Compound	Space group	System	Method	Remark	Stable dopant charge state q (the only one) [e]
rhombohedral GeTe	-	Naᵢ center	r2SCAN+rVV10 with HSE06 band edges	a lower state may be missing; the carriers may be the host's own; a further charge may be stable; this method missed its lab check	1
GeSi₃	P4̄m2, #115	Arᵢ center, chemically ordered alloy	r2SCAN with HSE06 band edges	a lower state may be missing; this method missed its lab check	0.00